Simulation summary

crystal	system	method	remark	result
clean (111) surface of Pd	reaction NH3 → NH2* + H* (dissociative adsorption), surface cell area 1.05 nm²	r2SCAN+rVV10	r2SCAN+rVV10's magnetism here may be an artefact	d(H–N) at the TS (bond cleaved) 1.77 Å; lower limit of the transition-state imaginary frequency 786 cm⁻¹
hydroxylated monoclinic ZrO2(001), with 7.5 bridging OH per nm²	reaction O-H* + Ta(NtBu)(NEt2)3 → O-Ta(NtBu)(NEt2)2* + HNEt2 (first ligand exchange), 1.07 nm² cell	r2SCAN+rVV10	crowded by its periodic images	TS distance between the H and N atoms that become bonded 1.72 Å; TS distance between the Ta and O atoms that become bonded 2.75 Å; d(O–H) at the TS (bond cleaved) 1.03 Å; d(Ta–N) at the TS (bond cleaved) 2.12 Å; lower limit of the transition-state imaginary frequency 24 cm⁻¹
hydroxylated Al₂O₃(0001) of the α phase, with 15.3 bridging OH groups per nm²	reaction O-SiH2(NEt2)* + H2O → O-SiH2(OH)* + HNEt2 (co-reactant's ligand exchange; following O-H* + SiH2(NEt2)2 → O-SiH2(NEt2)* + HNEt2; the grafted Si is bonded to one O of the surface), 1.37 nm² surface cell	r2SCAN+rVV10	-	saddle-point distance R(H···N) of the bond formed in the reaction 1.15 Å; saddle-point distance R(Si···O) of the bond formed in the reaction 2.12 Å; TS bond length of the scissile O-H bond 1.39 Å; TS bond length of the scissile Si-N bond 1.90 Å; lower limit of the transition-state imaginary vibrational frequency 494 cm⁻¹